Calculated properties

- second intermediate in the aqueous cleavage of the Ti-O bond of Ti(OH)3-OSi(OH)3 (a cluster model of a silicate of Ti) by H2O2 (keeping its O-O bond), 3 further explicit waters, etchant at 1 mol/L, a path on which the metal first binds the new group; at this point: with the bond whole and a new group other than water on the metal: ωB97M-V/SMD//B3LYP-D4 Wiberg bond index (WBI) for the Ti-O bond to the departing group 0.78, charge of the central Ti in Knizia's intrinsic atomic orbital scheme 1.49 e, IAO partial charge of the leaving oxygen atom -0.93 e
- first saddle point along the Ti–O bond-breaking path for Ti(OH)3-OTi(OH)3 (TiO2 cluster model) + HF + H3O⁺ in water, 3 further explicit waters, etchant at 1 mol/L, its parts already together, a path on which the metal first binds the new group; at this point: Ti-F forms and H transfer: ωB97M-V/SMD//B3LYP-D4 Wiberg bond index (WBI) for the Ti-O bond to the departing group 0.75, Wiberg bond index (WBI) for the incipient Ti–F bond 0.12
- third transition state in the aqueous cleavage of the Ti-O bond of TiF3-OSi(OH)3 (a cluster model of a silicate of Ti) by HF2⁻, 3 further explicit waters, etchant at 1 mol/L, a path on which the metal first binds the new group; at this point: H transfer: ωB97M-V/SMD//B3LYP-D4 Wiberg bond index (WBI) for the Ti-O bond to the departing group 0.38, charge of the central Ti in Knizia's intrinsic atomic orbital scheme 1.66 e, IAO partial charge of the leaving oxygen atom -0.93 e